First-principles data

| compound | space group | method | stabilization energy of the lowest collinear or noncollinear state relative to the ferromagnet [meV per magnetic atom] |
|---|---|---|---|
| Mn3 N4 Si1 | I-42m | r2SCAN | 248 |
| hexagonal perovskite Ba3Fe2TeO9 | - | r2SCAN+U | 23 |
| Fe1 N2 Re1 | P-6m2 | r2SCAN | 0.0 |
| Fe1 Mn1 Rb1 S3 | C222_1 | r2SCAN | 571 |
| Co1 S4 Ti1 V1 | Imma | r2SCAN | 118 |
| Cr3 Fe1 S6 | P-1 | r2SCAN | 109 |